substrate-free Hf$_{0.5}$Zr$_{0.5}$O$_{2}$ film 6 cation layers thick, cut parallel to the (100) plane of the antipolar Pbca crystal, indexed on a 10.0 × 5.2 × 5.1 Å cell, Hf and Zr in alternate planes, with 4 H2O taken up on each face per 27 Å² cell by r2SCAN on r2SCAN+rVV10 geometries (remark: not checked against measurements) → energy relative to the bulk monoclinic (P21/c) phase and free H2O at 0 K -207.7 meV per cation, energy of the crystal that it was cut from relative to the bulk monoclinic (P21/c) phase 40.9 meV per cation
free-standing ZrO$_{2}$ slab (parent phase: monoclinic P21/c, orientation: (001), cation layers: 4), with 2 H2O taken up on each face per 27 Å² cell by r2SCAN+rVV10 (remark: not checked against measurements) → energy relative to the bulk monoclinic (P21/c) phase and free H2O at 0 K -22.7 meV per cation
free-standing HfO$_{2}$ slab (parent phase: monoclinic P21/c, orientation: (111), cation layers: 8), with 4 H2O taken up on each face per 49 Å² cell by one-shot HSE06 on r2SCAN+rVV10 orbitals and geometries (remark: not checked against measurements) → energy relative to the bulk monoclinic (P21/c) phase and free H2O at 0 K -12.5 meV per cation